## copper metasilicate [Pmma]
PBEsol+DMFT at 600 K, paramagnetic results
largest instantaneous local moment along one axis by DMFT: 0.94 μB
paramagnet's largest lasting local moment along one axis by DMFT: 0.86 μB

## Rb3NiO2 [P4_12_12]
PBEsol+DMFT at 600 K, paramagnetic results
largest instantaneous local moment along one axis by DMFT: 1.19 μB
paramagnet's largest lasting local moment along one axis by DMFT: 1.00 μB
gap of the paramagnet by DMFT: 2.5 eV

## CuMg4O5 [I4/mmm]
r2SCAN+DMFT at 600 K, paramagnetic results
largest instantaneous local moment along one axis by DMFT: 0.95 μB

## Li4Ni3Sn3Nb2O16 [Cm]
r2SCAN+DMFT at 600 K, paramagnetic results
largest instantaneous local moment along one axis by DMFT: 1.91 μB
paramagnet's largest lasting local moment along one axis by DMFT: 1.87 μB
gap of the paramagnet by DMFT: 3.0 eV